{"formula": "amorphous gallium-zinc oxide (1:2 Ga:Zn)", "case": "O atom (bonded to 3 Zn; 3.95 Å from the defect) at an O vacancy (charge +2; the missing O was bonded to 1 Ga and 2 Zn; nearest metals Zn at 2.4 Å, Ga at 2.4 Å, Zn at 3.0 Å, Zn at 3.2 Å and Zn at 3.5 Å)", "xc": "LAK on r2SCAN geometries", "remark": "such values missed their lab check; a learned potential made the glass", "¹⁷O quadrupole coupling C_Q (eQV_zz/h) [MHz]": 3.94}
{"formula": "MoC", "sg": "P-6m2", "case": "interstitial Si", "xc": "PBEsol on r2SCAN geometries", "remark": "not checked against measurements", "E_sol(Si) vs. bulk Si [eV]": 4.48}
{"formula": "amorphous In-Zn oxide (In:Zn = 5:1)", "case": "H atom (of a hydroxyl; nearest O at 0.988 and 2.61 Å; its O has Zn at 2.02 Å (which has 4 O), In at 2.19 Å (5 O), In at 2.35 Å (6 O); H at 1.46 Å) at two interstitial H from a split H2 (charge 0; as one H on metal and a hydroxyl; the metals nearest to either H are In at 1.8 Å, Zn at 2.3 Å, In at 2.6 Å, In at 2.8 Å and In at 3.2 Å)", "xc": "DFT-r2SCAN", "remark": "such values missed their lab check, which had only other elements; a learned potential made the glass", "NQCC C_Q for ²H [MHz]": 0.229, "quadrupolar asymmetry": 0.03}
{"formula": "alpha-quartz SiO2", "sg": "P3221", "case": "Al on Si's site next to interstitial K, in its lowest form at each charge", "xc": "DFT-HSE06", "remark": "depends on the cell's size; not checked against measurements", "formation energy relative to the unstrained crystal at -1.5% hydrostatic volume strain, defect charge 0 [meV]": 136, "formation energy relative to the unstrained crystal at +1.5% hydrostatic volume strain, defect charge 0 [meV]": -124, "ΔE_form (-2% biaxial strain, (001) plane, q = 0) [meV]": 403, "ΔE_form (+2% biaxial strain, (001) plane, q = 0) [meV]": -327, "ΔE_form (-1% strain, uniaxial stress ∥ [100], q = 0, most stable orientation) [meV]": 68, "ΔE_form (+1% strain, uniaxial stress ∥ [100], q = 0, most stable orientation) [meV]": -113}
{"formula": "HfH(NH2)(ads) → HfH(ads) + NH2(ads) on mixed-terminated (Hf/N) HfN(100)", "xc": "harmonic transition-state theory on RPBE//rev-vdW-DF2", "log10 k_fwd (s⁻¹) at 200 °C": -1.9, "log10 k_fwd (s⁻¹) at 300 °C": 0.7, "log10 k_fwd (s⁻¹) at 400 °C": 2.5, "300 °C reverse rate constant per site at unit coverages, log10(k/s⁻¹)": 12.4}
{"formula": "wurtzite ZnS with Ca on 8.33% of the cation sites", "case": "stress-free, one quasi-random Zn44Ca4S48 cell, uniform polarization reversal through the layered hexagonal structure", "xc": "DFT (LDA)", "remark": "the same calculation in r2SCAN+rVV10 missed its lab check; real films switch at far lower fields", "intrinsic coercive field from the maximum slope of the switching path, forward [MV/cm]": 34.7, "intrinsic coercive field from max. dE/dP along the path, backward switching [MV/cm]": 35.1}
{"formula": "Hf (hafnium)", "sg": "#194", "case": "Ni replacing Hf at the I_2 fault, (0001) plane,", "xc": "PBEsol on r2SCAN geometries", "remark": "not checked against measurements; the reference site may not be converged; a lower structure may be missing", "segregation energy at the site closest to the fault plane (negative = bound) [eV]": -0.074, "minimum segregation energy among sites near the fault, negative if attractive [eV]": -0.185}
{"formula": "a rearranged form of hydroxylated tetragonal SrTiO3(001), SrO-ended, with OH that bridge two Sr and lattice OH, after adsorbing 1.7 HCl per nm²", "case": "1.21 nm² cell", "xc": "HSE06//r2SCAN+rVV10", "remark": "a rebuilt layer, which a real surface needn't reach", "shift of the vacuum level from the unmodified surface, relative to the potential deep in the slab [eV]": 0.99}
{"formula": "aqueous [TiCl4(H2O)2]⁻", "case": "octahedral, doublet", "xc": "ωB97M-V/SMD//B3LYP-D4 with no outer waters", "E(HOMO) [eV]": -8.133, "LUMO energy (may be a diffuse state) [eV]": 0.386, "continuum-model energy of solvation [kJ/mol]": -269.1, "dipole moment about the center of mass [D]": 11.62}
{"formula": "TaC (tantalum carbide)", "sg": "#225", "case": "free-standing [111] NW (diameter 0.43 nm), 10 atoms per repeat, as Ta5C5, 300 K, current along the wire", "xc": "RPBE on rescaled r2SCAN geometries", "remark": "not checked against measurements; partly reconstructed from the ideal cut; very sensitive to the Fermi level; run without spin, though it may be magnetic", "ballistic conductance at E − E_F = -0.2 eV [G₀]": 1.97, "ballistic conductance at E − E_F = -0.1 eV [G₀]": 1.77, "ballistic conductance at E − E_F = +0.1 eV [G₀]": 1.00, "ballistic conductance at E − E_F = +0.2 eV [G₀]": 0.999}
{"formula": "ZrC (zirconium carbide)", "sg": "#225", "case": "diffusion of interstitial O, at rest O takes a site of C and pushes that atom out, under 1 bar of O2, as if the solution stayed dilute and no compound formed", "xc": "r2SCAN+rVV10 + harmonic transition-state theory on rescaled r2SCAN geometries and vibrations", "remark": "not checked against measurements; reaching this path from the most stable site may cost more; beyond the dilute limit, so only a formal value", "log10 P (permeability in atoms/m/s, T = 100 °C)": 5.4, "log10 P (permeability in atoms/m/s, T = 400 °C)": 11.0, "log10 P (permeability in atoms/m/s, T = 800 °C)": 13.7}
{"formula": "H/Si0.5Ge0.5(100)-(2×1) with two H per dimer (one on each atom)", "case": "band of the rock of CH3 bonded to C (mixed with the rock of CH2 bonded to C and N; one mode per cell) at the reacting site after the step Si-H* + Hf(NEtMe)4 → Si-Hf(NEtMe)3* + HNEtMe, 1.2 nm² cell", "xc": "rev-vdW-DF2", "remark": "one random arrangement of the alloy; the product may have lower forms", "ω_harm [cm-1]": 771}
{"formula": "the reaction ZrBr2* → ZrBr* + Br* on Si-terminated ZrSi2(021) (axes c < a < b)", "xc": "RPBE//rev-vdW-DF2", "barrier height from the adsorbed reactant to the transition state [eV]": 0.77}
{"formula": "Si–O bond cleavage in Si(OH)3-OH via acid hydrolysis with H3O⁺ in water", "case": "4 further explicit waters, etchant at 1 mol/L, an alternative to the lowest path found, associative path", "xc": "LC-ωPBE-D3(BJ)/SMD//B3LYP-D4", "remark": "this method missed its lab check; probably too high, as the hydronium must stay beside the bond", "Δ‡G at 25 °C (greatest increase from the reactants or any preceding local minimum) [kJ/mol]": 77.3}
{"formula": "clean monoclinic ZrO2(-111) slab", "case": "surface Zr atom (bonded to 6 O, and to Cl of the adsorbate; 1.4 Å below the adsorbate-free surface's top heavy atom) beside intact adsorbed Cl2, coverage 0.75 per nm²", "xc": "r2SCAN+rVV10", "remark": "at best metastable, as a reacted form is lower", "length of the shortest zirconium–oxygen bond [angstrom]": 2.05, "Zr-O bond length (max) [angstrom]": 2.20, "surface–adsorbate Zr–Cl bond length [angstrom]": 2.68}
{"formula": "W2N", "sg": "I41/amd", "case": "free-standing 0.55 nm diameter [110] nanowire, 12 atoms per repeat, as W8N4", "xc": "PBEsol on rescaled r2SCAN geometries", "remark": "partly reconstructed from the ideal cut; functionals differ widely on its moments; its moments gain little, and may vanish with more k-points", "density of states at the Fermi level [states/(eV atom)]": 0.614}
{"formula": "the reaction CH3OH* → CH3O* + H* on Ru(10-15) precovered with 0.6 cymene per nm²", "case": "1.69 nm² cell, cymene: p-cymene", "xc": "harmonic transition-state theory on r2SCAN+rVV10//rev-vdW-DF2", "remark": "the same calculation in rev-vdW-DF2 missed its lab check on clean surfaces' barriers; the search may have missed a lower arrangement of the layer", "log10 k_fwd (s⁻¹) at 200 °C": 8.8, "log10 k_fwd (s⁻¹) at 300 °C": 9.6, "log10 k_fwd (s⁻¹) at 400 °C": 10.2, "300 °C reverse rate constant per site at unit coverages, log10(k/s⁻¹)": -1.1}
{"formula": "TiAlN2", "sg": "I41/amd", "case": "interstitial Br, Br takes a site of N and pushes that atom out, under 1 bar each of HBr and H2, if no compound forms", "xc": "PBEsol on rescaled r2SCAN geometries", "remark": "not checked against measurements; the small cell strains the interstitial, raising its energy", "log10 of the bromine solubility (atoms per host atom) at 100 °C": -139.0, "log10 of the bromine solubility (atoms per host atom) at 400 °C": -79.4, "log10 of the bromine solubility (atoms per host atom) at 800 °C": -51.7}
{"formula": "amorphous gallium-zinc oxide (2:1 Ga:Zn)", "case": "O atom (neighbours Zn at 1.92 Å (which has 4 O), Zn at 2.00 Å (4 O), Ga at 2.04 Å (5 O), Ga at 2.05 Å (5 O); 3.74 Å from the defect) at interstitial H (charge -1; as H on metal; nearest metals Ga at 1.5 Å, Ga at 2.6 Å, Ga at 2.8 Å, Ga at 3.1 Å and Zn at 3.1 Å)", "xc": "LAK on r2SCAN geometries", "remark": "such values missed their lab check; a learned potential made the glass; usually not the lowest form at this charge; includes a lasting rearrangement of the glass", "¹⁷O quadrupole coupling C_Q (eQV_zz/h) [MHz]": -2.03, "quadrupolar asymmetry": 0.77}
{"formula": "rutile TiO2 supercell (16 formula units) with 1 Zn and 1 W substituting for Ti atoms", "case": "lowest arrangement found, stress-free, space group Fmm2", "xc": "DFT-PBEsol", "remark": "not checked against measurements; its symmetry isn't settled", "computed VBM–CBM gap [eV]": 1.94}
{"formula": "amorphous In-Ga-Zn-O (In:Ga:Zn = 2:1:1)", "case": "Ga atom (neighbours O at 1.83, 1.83 and 1.91 Å; nearest metal In at 2.97 Å; 1.81 Å from the defect) with the most spin in its sphere at an O vacancy with one H 3.2 Å away (charge 0; as H on metal; the missing O was bonded to 2 Ga and 1 Zn; the metals nearest to the vacant site are Ga at 1.8 Å, In at 1.9 Å, Zn at 1.9 Å, Ga at 3.2 Å and Ga at 3.3 Å)", "xc": "LAK on r2SCAN geometries", "remark": "not checked against measurements; a learned potential made the glass; the isotropic part lacks core polarization; this form is never the stable one in HSE06", "isotropic component of the ⁶⁹Ga hyperfine coupling tensor [MHz]": 1734, "smallest-magnitude principal value of the ⁶⁹Ga hyperfine tensor [MHz]": 1663, "⁶⁹Ga hyperfine tensor eigenvalue of second-largest magnitude [MHz]": 1664, "principal ⁶⁹Ga HFCC (largest in magnitude) [MHz]": 1875}
{"formula": "gas-phase dissociation MgCp(OSiMe3) → MgCp + OSiMe3", "xc": "ωB97M-V//ωB97X-D3(BJ)", "remark": "not checked against measurements", "dissociation energy at 0 K [eV]": 5.06}
{"formula": "interstitial F near the interface of amorphous HfO2 on amorphous InGaZn4O7", "case": "6.1 Å into the amorphous InGaZn4O7 from interface 1, bonded to 1 In + 1 Zn at charge -1", "xc": "HISS", "remark": "one site in one model; shallow levels aren't counted", "stable charge q between the valence and conduction band edges of a-InGaZn4O7 [e]": -1}
{"formula": "low-density amorphous structure of InGaZnO4 at 4.75 grams per cubic centimetre", "case": "Ga atom (bonded to 5 O; to 4 O without the defect; 2.41 Å from the defect) at interstitial H (charge +1; as a hydroxyl; nearest metals Ga at 2.4 Å, Zn at 2.6 Å, In at 2.7 Å, Ga at 3.2 Å and Zn at 3.3 Å)", "xc": "DFT-r2SCAN", "remark": "such values missed their lab check; a learned potential made the glass; includes a lasting rearrangement of the glass", "⁷¹Ga quadrupole coupling constant (C_Q) [MHz]": -29.6, "quadrupolar asymmetry": 0.79}